First-principles data

- chalcopyrite silver indium sulfide, Cd_Ag, substitution level 1/8: r2SCAN+D3(BJ) ΔE_sub 0.0 eV
- yttrium hexaboride (YB6) (Pm-3m): hybrid DFT (HSE06) computed electronic band gap 0.0 eV
- Nb3Ge2 (P4/mbm), (100) surface plane, film thickness 3.4 Å: r2SCAN+D3(BJ) computed electronic band gap 0.0 eV
- LaCoC2 (Amm2): DFT (r2SCAN) lattice parameter a 3.937 Å, b 4.528 Å, unit-cell edge length c 6.107 Å, ρ 6.767 g/cm³, mean nearest-neighbour distance 1.876 Å, min. internuclear distance 1.370 Å
- GeSbTe3 (R3m), sheet, 2L: r2SCAN+rVV10 computed electronic band gap 0.0 eV
- ScSi2TaO8 (I-4): DFT (r2SCAN) lattice parameter a 4.662 Å, unit-cell edge length c 10.36 Å
- CuNaK2F6 elpasolite, Au_Cu, substitution level 1/4: DFT (PBEsol) lattice parameter a 8.314 Å, average distance from the dopant site to its 6 nearest neighbors 2.069 Å, change in cell volume per atom 3.070 %
- ZrTiCo2Ni12 (I4/mmm): DFT (PBEsol) near-Fermi-level density of states (DOS, window half-width ≈ 0.4 eV) 1.122 states/eV per atom, spin polarization near EF -55.28 %, maximum atom-resolved spin moment 1.846 μB, magneto-crystalline anisotropy energy per atom (positive values indicate an easy axis) -0.048 meV per atom, K_MCA (> 0 for an easy axis) -0.692 MJ/m³, M_orb for the most magnetic atomic species 0.129 μB
- FrAu3Se2 (P-3m1): DD-RSH-CAM computed largest gap near EF 3.622 eV, computed occupied-unoccupied gap 3.622 eV
- SnCd2SiO6 (R3), Ga_Sn, substitution level 1/4: AM05 total spin magnetic moment of the cell 0.999 μB, maximum atom-resolved spin moment 0.090 μB
- Pt3Sr (R-3m), neutral V_Pt (site 3 of 3), periodic cell with 36 atoms: hybrid DFT (HSE06) near-Fermi-level density of states (DOS, window half-width ≈ 0.4 eV) 0.428 states/eV per atom
- Al2ZnPtY (I4mm): DFT-LDA near-Fermi-level density of states (DOS, window half-width ≈ 0.4 eV) 0.511 states/eV per atom
- Al6AsSb5 (C2), P_Sb (site 2 of 3), substitution level 1/20: DFT (r2SCAN) lattice parameter a 13.56 Å, b 6.060 Å, unit-cell edge length c 8.571 Å, average distance from the dopant site to its 4 nearest neighbors 2.442 Å, change in cell volume per atom -1.443 %
- GaSrBa2O (P4/mmm): HISS near-Fermi-level density of states (DOS, window half-width ≈ 0.4 eV) 0.484 states/eV per atom, modulus of rigidity (Hill average) 23.74 GPa, VRH Young's modulus 58.72 GPa, elastic modulus C11 62.05 GPa, elastic modulus C12 12.35 GPa, elastic modulus C13 29.86 GPa
- NbCr2Se6 (C2/m): vdW-DF2 (remark: doubtful: it includes the strain energy of another functional's geometry) formation energy per atom -0.6 eV per atom
- Al2VTi3N2 (P3m1), (11-20) surface plane, film thickness 7.3 Å: hybrid DFT (HSE06) near-Fermi-level density of states (DOS, window half-width ≈ 0.2 eV) 0.407 states/eV per atom